Computed values

We ran rev-vdW-DF2 on the band of the Si-O stretch of OH bonded to Si (mixed with the bend of OH bonded to Si; motion of the slab's own bonds; 4 modes per cell) at the reacting site before the step O-H* + Hf(NEtMe)4 → O-Hf(NEtMe)3* + HNEtMe on (101) surface of α-cristobalite SiO₂ with 4.9 Q³ silanols/nm² (A_cell = 1.6 nm²) (remark: not checked against measurements) and found that its absolute IR intensity A per cell (E-field perpendicular to the surface) is 320 km/mol.
We ran r²SCAN+rVV10 on the band of the Ge-Si stretch of SiH2 bonded to Ge and Si (mixed with the motion of the slab's own bonds; one mode per cell) at the reacting site after the step Si2H6(g) → Si2H5* + H* (at the two atoms of one dimer (bare Si and bare Ge)) on clean, 2×1-reconstructed (001) face of silicon (A_cell = 2.4 nm²) (remark: not checked against measurements; this method's intensities are noisy on Si and Ge, and weak ones by twofold or more; the product may have lower forms) and found that its absolute IR intensity A per cell (E-field perpendicular to the surface) is 0.0 km/mol.